Calculated properties

Formula & Case & Theory & Remark & Gibbs energy of the product complex relative to the separated reactants (25 °C) [kJ/mol] \\
\hline
aqueous cleavage of the Si-O bond of SiF2-O in the ring SiF2O(SiH2O)4 (a cluster model of SiO2) by F⁻ & 3 added explicit waters, c(etchant) = 1 mol/L, along the associative path & PBE0-D3(BJ)/SMD//B3LYP-D4 & this method missed its lab check & 1.8 \\
aqueous Si-N scission with HF$_2$⁻ as the etching species (Si(NH$_2$)$_3$-N(CH$_3$)SiH$_3$ cluster for SiCN) & 3 added explicit waters, c(etchant) = 1 mol/L, along the associative path & ωB97M-V/SMD//B3LYP-D4 & this method missed its lab check & -22.9 \\
Si-N bond breaking in silicon oxynitride (modeled by the cluster Si(OSiH$_3$)$_2$(NH$_2$)-NHSiH$_3$) by H2O with assistance from H$_3$PO$_4$ in aqueous solution & 3 added explicit waters, c(etchant) = 1 mol/L, along the associative path & PBE0-D3(BJ)/SMD//B3LYP-D4 & this method missed its lab check & -29.4 \\
aqueous Si-Ge scission with OH⁻ as the etching species (SiF$_3$-GeH$_3$ cluster for SiGe) & 3 added explicit waters, c(etchant) = 1 mol/L, along the associative path & LC-ωPBE-D3(BJ)/SMD//B3LYP-D4 & this method missed its lab check & -158.6 \\
Si–N bond cleavage in the silicon oxynitride cluster model Si(OSiH$_3$)(NH$_2$)$_2$-NHSiH$_3$ by HF$_2$⁻ in aqueous solution & 3 added explicit waters, c(etchant) = 1 mol/L, along the associative path & r2SCAN-D4/SMD//B3LYP-D4 & this method missed its lab check & -54.5 \\
the aqueous cleavage of the Si-H bond of Si(OH)2F-H by F⁻ & 3 further explicit waters, etchant at 1 mol/L, associative path & ωB97M-V/SMD//B3LYP-D4 & this method missed its lab check & -88.3 \\
aqueous cleavage of the Si-Si bond of SiH2(OH)-SiH2BH3⁻ (a cluster model of boron-doped silicon) by OH⁻ & 3 added explicit waters, c(etchant) = 1 mol/L, along the associative path & PBE0-D3(BJ)/SMD//B3LYP-D4 & this method missed its lab check; continuum solvation is poor at so high a charge & -88.9 \\
reaction in which H$_2$O$_2$ keeps its own O–O bond while splitting the Hf–O bond of HfF$_3$–OSi(OH)$_3$ (a cluster model of hafnium silicate) in water & 3 additional explicit waters, etchant concentration 1 mol/L, via initial coordination of the entering group to the metal & ωB97M-V/SMD//B3LYP-D4 & this method missed its lab check; includes the metal's uptake of water; the metal may hold too few waters; forms with a further bridge, which can be much lower, were left out & -67.9 \\